Calculated properties

crystal; symmetry; method; d_min(Ga–any atom) [Å]
monoclinic ordered Ga0.5Al0.5N; Cm; DFT-PBEsol; 1.930